Calculated properties

With r²SCAN, we obtain for Ag2P7 [C2/m] a conduction-band effective mass of 0.73 mₑ.
With r²SCAN+rVV10, we obtain for Rb5Nb2S4Cl9 [Immm] a convex hull distance ΔE_hull of 0.0 meV atom⁻¹, a cohesive energy of 3.90 eV atom⁻¹ and a ρ of 3.24 g/cc.